At the ωB97X-D3(BJ) level, an intermediate of the gas-phase ligand exchange BBr3 + Al(CH3)2Cl → BBr2Cl + Al(CH3)2Br (singlet, with both the old and the new bonds) shows an Al-Br internuclear distance for the bond formed in going from reactants to products of 2.46 angstrom and an Al–Br Mayer BO (bond made in the reaction) of 0.60.
According to ωB97X-D3(BJ), the product complex for the gas-phase ligand-exchange reaction WBr₅ + Al(CH₃)₃ → W(CH₃)Br₄ + Al(CH₃)₂Br (multiplicity = 2) has an Al-Br internuclear distance for the bond formed in going from reactants to products of 2.44 angstrom and an Al–Br Mayer BO (bond made in the reaction) of 0.61.
According to ωB97X-D3(BJ), the entrance-channel complex of the gas-phase Ta(CH₃)₂Br₃ + Al(CH₃)₃ → Ta(CH₃)₃Br₂ + Al(CH₃)₂Br exchange reaction (spin singlet) has an Al-Br internuclear distance for the bond formed in going from reactants to products of 2.74 angstrom and an Al–Br Mayer BO (bond made in the reaction) of 0.26.